First-principles data

[HSE06+D3] orthorhombic ScInS3 [Cmc21], 2D sheet, 2 layers: E_vac − E_CBM = 4.11 eV